Simulation summary

When one triplet O2 molecule in amorphous ZrSiO₄ network is calculated with PBE0-D3(BJ) on r²SCAN+rVV10 geometries (remark: not checked against measurements; a learned potential made the glass; the search can miss sites where the gas takes an electron or reacts; in some cells a lower path may be missing), the overall permeation barrier along the optimal minimum-energy path (MEP) through the glass, referenced to the isolated gas species (5-cell median) is 2.24 eV and the median migration energy Em of 5 model cells (deepest site to the peak of the lowest-barrier path across the glass) is 2.17 eV.
We ran r²SCAN+rVV10 on one Ne atom in amorphous InGaZnO4 (at one cell's bottleneck, in a ring of 2 Ga, 2 In, 1 Zn and 5 O atoms, centred 1.79 Å from the nearest atom of the undisturbed glass, closest contact Ne to O 2.31 Å) (remark: not checked against measurements; a learned potential made the glass; bonds of the glass change) and found that its permeation activation energy EP (maximum along the most favorable pathway through the glass, measured from the free gas) is 2.10 eV, its overall diffusion barrier along the optimal minimum-energy path (MEP) through the glass, referenced to the lowest-energy site is 1.62 eV and its ΔE_ZPE for the barrier to permeation is 0.04 eV.
We ran PBE0-D3(BJ) on r²SCAN+rVV10 geometries on one CH4 molecule in a-Si:H (10% H, H₁₂Si₁₀₈ cell) (at one cell's bottleneck, in a ring of 10 Si atoms, centred 2.05 Å from the nearest atom of the undisturbed glass, closest contact H to Si 1.78 Å) (remark: not checked against measurements; a learned potential made the glass; bonds of the glass change; a lower path may be missing) and found that its permeation activation energy EP (maximum along the most favorable pathway through the glass, measured from the free gas) is 4.81 eV and its overall diffusion barrier along the optimal minimum-energy path (MEP) through the glass, referenced to the lowest-energy site is 5.06 eV.
We ran r²SCAN on r²SCAN+rVV10 geometries on one He atom in amorphous Sc2O3 (at one cell's bottleneck, in a ring of 4 Sc and 4 O atoms, centred 1.5 Å from the nearest atom of the undisturbed glass, closest contact He to O 2.04 Å) (remark: not checked against measurements; a learned potential made the glass) and found that its permeation activation energy EP (maximum along the most favorable pathway through the glass, measured from the free gas) is 1.42 eV and its overall diffusion barrier along the optimal minimum-energy path (MEP) through the glass, referenced to the lowest-energy site is 0.89 eV.
We ran PBE0-D3(BJ) on r²SCAN+rVV10 geometries on one Kr atom in amorphous GeSe₂ network (in the limiting constriction of one cell, whose centre lies 2.55 Å from the nearest atom of the undistorted network, shortest contact 3.06 Å for Kr···Se) (remark: not checked against measurements; a learned potential made the glass) and found that its permeation activation energy EP (maximum along the most favorable pathway through the glass, measured from the free gas) is 0.83 eV and its overall diffusion barrier along the optimal minimum-energy path (MEP) through the glass, referenced to the lowest-energy site is 1.13 eV.
When one triplet O2 molecule in amorphous SnO₂ network (in the limiting constriction of one cell, whose centre lies 1.37 Å from the nearest atom of the undistorted network, shortest contact 2.18 Å for O···Sn) is calculated with r²SCAN+rVV10 (remark: not checked against measurements; a learned potential made the glass; bonds of the glass change; the search can miss sites where the gas takes an electron or reacts; what the saddle joins is unconfirmed; the barrier is only a lower bound for its path; the gas is partly an ion, which semilocal DFT favours; some of the gas's spin passes to the glass; a lower path may be missing), the permeation activation energy EP (maximum along the most favorable pathway through the glass, measured from the free gas) is 4.53 eV, the overall diffusion barrier along the optimal minimum-energy path (MEP) through the glass, referenced to the lowest-energy site is 2.91 eV and the ΔE_ZPE for the barrier to permeation is 0.05 eV.
When one Xe atom in bond-switching model of amorphous SiO₂ at normal density (at one cell's bottleneck, in a ring of 8 Si and 8 O atoms, centred 2.06 Å from the nearest atom of the undisturbed glass, closest contact Xe to O 2.81 Å) is calculated with r²SCAN on r²SCAN+rVV10 geometries (remark: not checked against measurements; the glass is a bond-switching model), the permeation activation energy EP (maximum along the most favorable pathway through the glass, measured from the free gas) is 2.88 eV and the overall diffusion barrier along the optimal minimum-energy path (MEP) through the glass, referenced to the lowest-energy site is 2.77 eV.
When one NH3 molecule in amorphous GeO₂ network (at one cell's bottleneck, in a ring of 7 Ge and 7 O atoms, centred 1.79 Å from the nearest atom of the undisturbed glass, closest contact H to O 1.69 Å) is calculated with r²SCAN on r²SCAN+rVV10 geometries (remark: not checked against measurements; a learned potential made the glass; a lower path may be missing), the permeation activation energy EP (maximum along the most favorable pathway through the glass, measured from the free gas) is 0.42 eV and the overall diffusion barrier along the optimal minimum-energy path (MEP) through the glass, referenced to the lowest-energy site is 1.39 eV.
When one H2 molecule in amorphous ZnSnO₃ network (in the limiting constriction of one cell, whose centre lies 1.66 Å from the nearest atom of the undistorted network, shortest contact 1.68 Å for H···O) is calculated with PBE0-D3(BJ) on r²SCAN+rVV10 geometries (remark: not checked against measurements; a learned potential made the glass; for the intact gas, which may also react with the glass; the gas reacts beyond the saddle; the energy may include a settling of the glass; a lower path may be missing), the permeation activation energy EP (maximum along the most favorable pathway through the glass, measured from the free gas) is 1.76 eV.
We ran r²SCAN on r²SCAN+rVV10 geometries on one Kr atom in amorphous Al₃O₃N network (in the limiting constriction of one cell, whose centre lies 1.16 Å from the nearest atom of the undistorted network, shortest contact 2.45 Å for Kr···Al) (remark: not checked against measurements; a learned potential made the glass; bonds of the glass change; the gas only turns or shifts at the saddle; a lower path may be missing) and found that its permeation activation energy EP (maximum along the most favorable pathway through the glass, measured from the free gas) is 6.91 eV and its overall diffusion barrier along the optimal minimum-energy path (MEP) through the glass, referenced to the lowest-energy site is 4.48 eV.